First-principles data

* Hf3CN2 (C2/m), C2/m order with 39% unlike pairs: SCAN density of states within about 0.4 eV of the Fermi energy 0.237 states/eV per atom
* Ta₂N₂PF (#7): rev-vdW-DF2 density of states within about 0.4 eV of the Fermi energy 0.292 states/eV per atom
* Nb8C5N (Cmmm), -1.5% biaxial strain in the (010) plane: r2SCAN density of states within about 0.4 eV of the Fermi energy 0.385 states/eV per atom
* Cu3In5Sn3Sb (Amm2), on the lattice of Au3In5Sn3Sb: PBEsol density of states within about 0.4 eV of the Fermi energy 0.446 states/eV per atom
* Pt2SSe3 (P2/m): rVV10 density of states within about 0.4 eV of the Fermi energy 0.183 states/eV per atom
* ZrTi₃N₄ (#74): r2SCAN density of states within about 0.4 eV of the Fermi energy 0.410 states/eV per atom
* ZrTa₃Nb₄N₈ (#156), -0.5% biaxial strain in the (0001) plane: r2SCAN density of states within about 0.4 eV of the Fermi energy 0.215 states/eV per atom, E_strain 1.374 meV/atom, average in-plane stress (tensile positive) -3.829 GPa
* MoP (P63/mmc): WC density of states within about 0.4 eV of the Fermi energy 0.436 states/eV per atom
* Ru₂Ir₂Cu₃Al₇ (#99), +1.2% biaxial strain in the (100) plane: PBE density of states within about 0.4 eV of the Fermi energy 0.280 states/eV per atom, average in-plane stress (tensile positive) 3.178 GPa
* Hf₅ZrN₆ (#187), -1% biaxial strain in the (0001) plane: LAK density of states within about 0.4 eV of the Fermi energy 0.236 states/eV per atom
* CoRu3Si8 (Pmmm), on the lattice of CoNi3Si8: RPBE density of states within about 0.4 eV of the Fermi energy 0.428 states/eV per atom
* Cu₂SSe (#156): PBEsol density of states within about 0.4 eV of the Fermi energy 0.320 states/eV per atom
* ZrWNi (#74), spins alternating (110) planes: r2SCAN density of states within about 0.4 eV of the Fermi energy 1.040 states/eV per atom, maximum spin magnetic moment on a single atom 0.355 μB, relative energy E_rel (FM-initialized state taken as zero) 20.47 meV per Ni atom
* Ti2NbCo8Cu (Pmm2), +2% biaxial strain in the (001) plane, other dimensions held: PBEsol density of states within about 0.4 eV of the Fermi energy 1.427 states/eV per atom, E_strain 14.63 meV/atom, average in-plane stress (tensile positive) 9.700 GPa
* HgBa₂Ca₂Zn₃O₈ (#123), +1.6% uniaxial strain along [100], other dimensions held: r2SCAN density of states within about 0.4 eV of the Fermi energy 0.113 states/eV per atom
* Ta₃WMo₄N₄ (#99), +0.75% biaxial strain in the (001) plane: LDA density of states within about 0.4 eV of the Fermi energy 0.309 states/eV per atom